GeS2 with an amorphous structure, reaction S-S + HBr → S-Br + H-S of one molecule with one S-S bond, at one 2.06 Å bond picked as typical, with the attacked S bonded to 2 S, and the leaving S to 1 S and 1 Ge at an angle of 96° to the bond, at the transition state by r2SCAN+rVV10 (remark: a learned potential made the glass) => net atomic charge on the attacked S (Bader) 0.10 e, q_Bader(leaving S) -0.18 e, Bader effective charge of the Br atom originating from the molecule -0.37 e, Bader charge q(H) of the transferred atom 0.05 e